Simulation summary

revTPSS run on SrCoAl4 in Pmma finished: mass density = 3.82 g/cm³, DOS(EF) = 0.36 per eV per atom
Meep, on r²SCAN+rVV10 with the gap of HSE06 run on V₃CaO₅ in Cmcm, #63 finished: polarization extinction ratio (PER) of the wire grid at 365 nm = 6.2 dB, wire-grid transmission for the passed polarisation at 365 nm = 82 %